{"formula": "wurtzite gallium mononitride", "case": "lithium incorporated on the gallium sublattice neighboring magnesium incorporated on the gallium sublattice, charge -1, C1 but nearly Cs symmetry, local vibrational mode: the 2nd highest of 5, in a phonon gap", "xc": "r2SCAN", "squared amplitude of the normalised mass-weighted eigenvector on one N atom at a distance of 2.01 Å from the defect Li": 0.31, "squared amplitude of the normalised mass-weighted eigenvector on one N atom at a distance of 2.05 Å from the defect Li": 0.29, "kinetic energy distribution (KED) fraction for the Li atom in the defect": 0.22, "vibration angle of the defect's Li atom with respect to the c-axis [degrees]": 82}
{"formula": "3C-SiC", "sg": "F-43m", "case": "Al on Si's site next to B on Si's site, 3C polytype, charge -1, Cs symmetry, local vibrational mode: the highest of 2, mainly a stretch of C-B, in a phonon gap", "xc": "r2SCAN", "mode KE fraction on one C (1.73 Å from defect B)": 0.51, "kinetic energy distribution (KED) fraction for the B atom in the defect": 0.15, "mode KE fraction on one C (1.68 Å from defect B)": 0.05, "mode KE fraction on one C (1.74 Å from defect B)": 0.03}
{"formula": "zinc-blende indium monophosphide", "case": "beryllium incorporated on the indium sublattice neighboring a phosphorus-on-indium antisite, charge 0, Cs symmetry, local vibrational mode: the 2nd highest of 13 found about its light atoms", "xc": "r2SCAN", "remark": "further local modes may be missing", "kinetic energy distribution (KED) fraction for the Be atom in the defect": 0.82, "mode KE fraction on one P (2.27 Å from defect Be)": 0.06, "kinetic energy fraction of the mode localized on the larger contributor of the 2 P neighbors at 2.24 Å from the defect Be": 0.05, "lesser of the fractional contributions to the mode kinetic energy from the 2 P neighbours 2.24 Å away from the Be of the defect": 0.05, "displacement angle θ relative to ⟨100⟩ (defect Be) [degrees]": 19}
{"formula": "bixbyite diindium trioxide", "case": "molybdenum incorporated on the indium sublattice neighboring an oxygen interstitial, charge 0, C1 symmetry, local vibrational mode: the 2nd highest of 6", "xc": "r2SCAN", "modal KE fraction (O neighbor, 2.39 Å from defect O)": 0.43, "modal KE fraction (O neighbor, 2.31 Å from defect O)": 0.19, "kinetic energy distribution (KED) fraction for the O atom in the defect": 0.16, "modal KE fraction (O neighbor, 2.49 Å from defect O)": 0.07, "fractional contribution to the mode kinetic energy from an O atom in the neighbourhood of the defect": 0.04}
{"formula": "HfO2", "sg": "Pca21", "case": "Si on Hf's site next to a vacancy of Hf, charge -4, C1 symmetry, local vibrational mode: the 2nd highest of 3, mainly a stretch of O-Si", "xc": "r2SCAN", "squared amplitude of the normalised mass-weighted eigenvector on one O atom at a distance of 1.65 Å from the defect Si": 0.53, "kinetic energy distribution (KED) fraction for the Si atom in the defect": 0.31, "squared amplitude of the normalised mass-weighted eigenvector on one O atom at a distance of 1.66 Å from the defect Si": 0.05}